Computed values

Crystal, Symmetry, System, Theory, Remark, Result
CsCl-type RhAl, -, -, PBE, doubtful, avg. Fermi velocity v_F 5.001 10⁵ m/s
L10 VIr, -, (001)-plane biaxial strain: +1.5%, WC, -, "near-Fermi-level density of states (DOS, window half-width ≈ 0.2 eV) 1.095 states/eV per atom; avg. Fermi velocity v_F 4.255 10⁵ m/s"
BC₂N, No. 17, -, PBE, -, first-shell C bond distance (max.) 1.578 Å
rutile SnO₂, -, -, PBE, -, frequency of the lowest Γ-point optical mode (negative values denote imaginary frequencies) 109.3 cm⁻¹